Calculated properties

The point defect Si_i in 3C-carborundum (3C polytype, charge +4, Td symmetry) was studied in RPBE at r²SCAN's lattice, where its mean separation of the defect's silicon atom from 4 neighbouring carbon atoms equals 1.833 Å.